When Na2CeUCl8 (P2/m) is calculated with r²SCAN+U shifted to the HSE06 gap, the refractive index at long wavelengths is 1.67, the electronic permittivity is 2.79, the refractive index at 589 nm is 1.71, the birefringence at long wavelengths is 0.063, the birefringence at 589 nm is 0.090 and the onset of direct absorption at 1 per μm is 2.52 eV.
When orthorhombic KGdHgS3 (#63) is calculated with r²SCAN+rVV10 shifted to the HSE06 gap, the refractive index at long wavelengths is 2.32, the electronic permittivity is 5.40, the refractive index at 589 nm is 2.46, the birefringence at long wavelengths is 0.184, the birefringence at 589 nm is 0.219 and the Abbe number is 11.